At the optB88-vdW//r2SCAN+rVV10 level, the reaction Ru(cymene)(chd) → Ru(chd)* + cymene* (Ru(cymene)(chd) = (1,3-cyclohexadiene)(p-cymene)ruthenium) at a full inhibitor layer of aniline (bound by aniline → C6H6N* + ½ H2; 4.5 per nm²), less one molecule per cell, on clean TiN(100) surface (in-plane cell area 1.78 nm²) (remark: not checked against measurements; from a constrained structure, not a true saddle; its electronic state is in doubt; the inhibitors move aside, over an unknown barrier) shows an activation barrier relative to the adsorbed state of 5.46 eV.